According to hybrid DFT (HSE06), MgScCu2 (Fm-3m) (remark: doubtful: it includes the strain energy of another functional's geometry) has a formation energy per atom of -0.2 eV per atom. According to DFT (PBEsol), half-Heusler HfPtPb has an elastic tensor component C44 of 64.89 GPa, a ν (Hill average) of 0.317, a vL (polycrystal) of 3.846 km/s, a polycrystalline transverse sound velocity of 1.993 km/s and a Debye temperature from elastic wave velocities of 237.6 K. At the hybrid DFT (HSE06) level, zinc on the iron site (Zn_Fe) in cubic NbFe2 (Fd-3m, cubic) (1 in 16) shows a D(E) averaged from about 0.4 eV below to about 0.4 eV above EF of 0.653 states/eV per atom, a near-EF spin polarization of 33.79 % and a largest atomic spin magnetic moment of 2.823 μB. At the DFT (r2SCAN) level, Fe2Si3 (P-3m1) shows a D(E) averaged from about 0.4 eV below to about 0.4 eV above EF of 0.599 states/eV per atom. At the HSE12s level, a tetragonal CaRuIrSi2(100) slab (I-4m2, tetragonal) (8.2 Å film) shows a D(E) averaged from about 0.2 eV below to about 0.2 eV above EF of 0.377 states/eV per atom. At the hybrid DFT (HSE06) level, tetragonal ZrF4 (I4_1/amd, tetragonal) shows a calculated widest band gap in the vicinity of the Fermi level of 8.113 eV and a calculated occupied-unoccupied gap of 8.113 eV. At the optB86b-vdW level, phosphorus on the nitrogen site (P_N) (site 2 of 5) in orthorhombic Zr3Ti5N8 (F222, orthorhombic) (1 in 16) shows a D(E) averaged from about 0.4 eV below to about 0.4 eV above EF of 0.435 states/eV per atom. According to DFT (r2SCAN), the neutral germanium vacancy (V_Ge) in cubic Pt7Ge (Fm-3m, cubic) (32-atom cell, Pt-rich) has a defect formation enthalpy ΔHf of 0.2 eV. At the optB88-vdW level, antimony on the tantalum site (Sb_Ta) in trigonal TaSn3S7Se (P3m1, trigonal) (1 in 4) shows a D(E) averaged from about 0.4 eV below to about 0.4 eV above EF of 0.156 states/eV per atom. At the HISS level, an orthorhombic SrAg4Ge2(100) slab (Cmmm, orthorhombic) (6.6 Å film) shows a vacuum work function of 3.9 eV. At the DFT (r2SCAN) level, Cr3C2 (Cmcm) shows a unit-cell parameter a of 2.808 Å, a unit-cell edge length b of 9.172 Å, a lattice constant c of 6.843 Å, a theoretical density of 6.785 g cm⁻³, a mean nearest-neighbour (NN) spacing of 1.953 Å and a minimum atomic pair distance r_min of 1.933 Å. Measurements on Cr3C2 (Pnma) find a density of 6.68 g/cm³ (288 to 298 K). According to hybrid DFT (HSE06), a rhombohedral LiSbO3(11-20) slab (R-3c, rhombohedral) (10.4 Å film) has a calculated bandgap energy of 2.9 eV. At the DFT (r2SCAN) level, Mo2WPt6Ni3 (Cmmm) shows a mean atomic volume of 14 Å^3/atom. At the DFT (r2SCAN) level, cobalt on the rhodium site (Co_Rh) in tetragonal Ir3Rh2 (I4/mmm, tetragonal) (1 in 10) shows a unit-cell parameter a of 2.699 Å, a lattice constant c of 19.12 Å, an average bond length at the dopant site (12 nearest neighbors) of 2.691 Å and a per-atom volume change ΔV/V0 of -0.566 %. According to DFT (r2SCAN), Si substituting for C in Zr2AuC (P63/mmc) (1 in 8) has a ΔE_sub of 2.1 eV. According to PET-MAD-S 1.6 (machine-learned potential), Ir substituting for Rh in LaRhNiAl2 (Cmme) (1 in 6) has a ΔE_sub of 0.0 eV.